Computed values

- Y2ScTc in Pnma: PBEsol, Reuss's bound at 300 K PBEsol Reuss bulk modulus KR at 300 K 63 GPa